Calculated properties

pristine copper (111) substrate, surface Cu atom (bonded to 9 Cu, and to C of the adsorbate; 0.1 Å above the adsorbate-free surface's top heavy atom) beside reacted LaCp3 (split into C10H10La (on Cu) and C5H5 (on Cu)), adsorbate coverage of 1.14 per nm² | r2SCAN+rVV10 (remark: other products may be lower) | d_min(Cu–Cu) 2.49 angstrom | length of the longest copper–copper bond 2.62 angstrom | substrate–adsorbate bond distance d(Cu–C) 2.18 angstrom